Simulation summary

Q: What does r2SCAN give for Pb4SnS3Se2 (I4/mmm) (+2% uniaxial strain along [110])?
A: The volume is 28 Å³ per atom.

Q: What does rVV10 give for Si2H2Cl4 (P21/c)?
A: The formation energy is -0.9 eV per atom.

Q: What does SevenNet-0 (machine-learned potential) give for Nb3MoRu2 (P4/mmm)?
A: The elastic constant C44 is 38.88 GPa, the Poisson's ratio (Hill average) is 0.436, the longitudinal speed of sound in a polycrystal is 4.878 km/s, the transverse speed of sound in a polycrystal is 1.648 km/s and the elastic Debye temperature is 219.2 K.

Q: What does PET-OMat-S (machine-learned potential) give for AlNi12Si3 (P4/mmm, tetragonal) (+4.5% uniaxial strain along [001])?
A: The energy relative to the unstrained cell is 13.15 meV/atom and the uniaxial stress, positive in tension is 8.887 GPa.

Q: What does PBEsol give for AlGaN2Ti6 (Amm2, orthorhombic)?
A: The formation energy is -1.1 eV per atom.

Task: estimate the SevenNet-0 (machine-learned potential) result for nickel digermanide (NiGe2) (C2/m, monoclinic).
Answer: volume 15 Å³ per atom

Task: estimate the HSE06+D3 result for chlorothiazide (C7H6ClN3O4S2) (P1, triclinic) (+1% biaxial strain in the (001) plane).
Answer: longest distance from O to its first shell of neighbours 1.425 Å

Q: What does HSE06 give for MoPtPdCu (F-43m) (on the lattice of CoPtPdCu)?
A: The density of states within about 0.2 eV of the Fermi level is 0.819 states/eV per atom and the mean Fermi velocity is 3.233 10⁵ m/s.

Q: What does r2SCAN+rVV10 give for MgCdCl2 (C2/m)?
A: The shear modulus (Hill average) is 8.55 GPa, the Young's modulus (Hill average) is 22.16 GPa, the energy relative to the R-3m structure is -16.94 meV/atom and the Poisson's ratio (Hill average) is 0.296.

Task: estimate the MACE-MPA-0 (machine-learned potential) result for BaMnO8Sb2 (C2/m, monoclinic) (remark: without LO-TO splitting).
Answer: highest zone-center phonon frequency 770 cm⁻¹

Q: What does SG4 give for AlCu3Ni (I4mm, tetragonal)?
A: The volume is 12 Å³ per atom.

Task: estimate the PBEsol result for FeMn2Nb (P4/mmm, tetragonal).
Answer: density 8.657 g/cm³, mean distance to the nearest neighbour 2.496 Å, lattice constant a 2.965 Å, lattice constant c 5.644 Å and mean distance from the Mn site to its 14 nearest neighbours 2.695 Å

Q: What does HISS give for Ca3Ag2Ga (P4/mmm) (-1% biaxial strain in the (100) plane)?
A: The volume is 26 Å³ per atom.

Task: estimate the HSE06 result for Mn3S2Sn2 (R-3m, rhombohedral).
Answer: net magnetic moment 1.3 μB per atom

Q: What does PBEsol+U give for O8PSc2V (I-4m2, tetragonal) (at 6 GPa)?
A: The hole mass (harmonic mean over directions) is 4.856 m_e.

Q: What does WC give for Cl6MnSn (P312, trigonal) (on the lattice of MgSnCl6)?
A: The largest spin moment on one atom is 4.236 μB.

Task: estimate the r2SCAN result for CV2 (Pbcn) (-2% uniaxial strain along [100]).
Answer: density of states within about 0.4 eV of the Fermi level 0.563 states/eV per atom, energy relative to the unstrained cell 4.685 meV/atom and uniaxial stress, positive in tension -7.259 GPa

Task: estimate the PET-OMat-S (machine-learned potential) result for La3Ru2Al3 (C2/m).
Answer: shear modulus (Hill average) 27.51 GPa, Young's modulus (Hill average) 71.62 GPa, Poisson's ratio (Hill average) 0.301, longitudinal speed of sound in a polycrystal 3.996 km/s, transverse speed of sound in a polycrystal 2.130 km/s and elastic Debye temperature 245.8 K

Task: estimate the PBEsol result for HgIrO4 (P2/m, monoclinic).
Answer: density 8.917 g/cm³, mean distance to the nearest neighbour 1.976 Å, lattice constant a 4.467 Å, lattice constant b 3.103 Å, lattice constant c 6.138 Å and β of the conventional cell 91.30 °

Task: estimate the PBEsol result for Al2CoFe (P4/mmm, tetragonal).
Answer: density of states within about 0.2 eV of the Fermi level 0.736 states/eV per atom, mean Fermi velocity 2.829 10⁵ m/s, spin polarisation near the Fermi level -56.66 % and largest spin moment on one atom 0.557 μB

Q: What does HSE06 give for Ga2LaZn4 (Cmmm, orthorhombic)?
A: The volume is 18 Å³ per atom.

Task: estimate the PBEsol result for Mg4Ce2PtCu (Amm2).
Answer: density of states within about 0.2 eV of the Fermi level 2.603 states/eV per atom, spin polarisation near the Fermi level 70.91 % and largest spin moment on one atom 0.741 μB

Q: What does HSE06 give for CdCu2HfSe4 (P1, triclinic) (remark: doubtful: it includes the strain energy of another functional's geometry)?
A: The energy relative to the I-42m order is 81.00 meV/atom.

Task: estimate the r2SCAN result for Hf6PtSn (P-3, trigonal) (+4.5% biaxial strain in the (0001) plane, other dimensions held).
Answer: mean distance to the nearest neighbour 2.867 Å, shortest distance from Hf to its first shell of neighbours 2.793 Å and longest distance from Hf to its first shell of neighbours 3.650 Å